We ran HSE on an added F atom (bonded to 1 Ge at 1.73 Å; 2.5 Å into the amorphous GeO2 from the interface) at a Ge dangling bond (backed by two O and one Ge) with added F (charge 0; 1.7 Å into the amorphous GeO2 from the interface) in a stack of GeO2 on Ge(001) (model 2) (remark: one small model of the interface) and found that its IAO atomic charge of fluorine in the electronic ground state is -0.51 e.